compound & symmetry & functional & lowest optical phonon frequency at Γ (imaginary shown as negative) [cm⁻¹] \\
\hline
MgCdZn2S4 & #38 & PET-OMat-S (machine-learned potential) & 56.62 \\